AM05 gives CdSc2O in R-3m an average DOS within approximately ±0.4 eV of the Fermi level of 0.604 states/eV per atom.

DFT (r2SCAN) gives BaLiAgGa in P2/m (1 + 1 superlattice) an average DOS within approximately ±0.4 eV of the Fermi level of 0.558 states/eV per atom.

hybrid DFT (HSE06) predicts that Lu2SbBi in R-3m has an average DOS within approximately ±0.4 eV of the Fermi level of 0.106 states/eV per atom.

hybrid DFT (HSE06) predicts that CaAg2 in P6/mmm has an average DOS within approximately ±0.4 eV of the Fermi level of 0.325 states/eV per atom.